Calculated properties

With r2SCAN+rVV10, we obtain for the (30-1) surface plane of monoclinic Ge₂AsTe₆ (No. 15) an E_vac − EF of 4.69 eV.
With DFT (r2SCAN), we obtain for the (10-10) surface of TiNbAlC (P-3m1) an E_vac − EF of 4.10 eV.
With DFT (r2SCAN), we obtain for the (010) surface plane of orthorhombic TbDy₂Pd (No. 62) an E_vac − EF of 2.89 eV.
Calculations on the (210) surface plane of tetragonal La₄Cu (No. 87) with DFT (r2SCAN) yield an E_vac − EF of 2.94 eV.
Calculations on the (10-10) surface of α-Ti (P63/mmc) with DFT (r2SCAN) yield an E_vac − EF of 3.87 eV. Experiment gives Ti (hcp, P63/mmc) a work function of 4.33 eV.
With DFT (r2SCAN), we obtain for the (0001) surface plane of rhombohedral KMn₄Se₈ (No. 166) an E_vac − EF of 2.94 eV.
With DFT-PBEsol, we obtain for the (102) surface of Y4Sb3Te (Pmmm) an E_vac − EF of 3.66 eV.
Calculations on the (01-12) surface plane of trigonal Ba₃CaIr₂O₉ (No. 164) with DFT (r2SCAN) yield an E_vac − EF of 3.90 eV.
With DFT (r2SCAN), we obtain for the (121) surface plane of tetragonal VAu₄ (No. 87) an E_vac − EF of 4.82 eV.
With DFT (r2SCAN), we obtain for the (131) surface of BaPdGe2 (Cmcm) an E_vac − EF of 3.20 eV.
Calculations on the (100) surface of LaInO (P4/nmm) with DFT (r2SCAN) yield an E_vac − EF of 2.35 eV.
With DFT (r2SCAN), we obtain for the (10-11) surface plane of rhombohedral Th₂PbC (No. 166) an E_vac − EF of 2.95 eV.